Simulation summary

ordered Mg0.75Cd0.25Te (P-43m), Si interstitial, atomically ordered alloy; HSE06 (remark: the guest may have taken a host atom's site); distance between Si and its nearest neighbor Te in the +4 charge state: 2.53 Å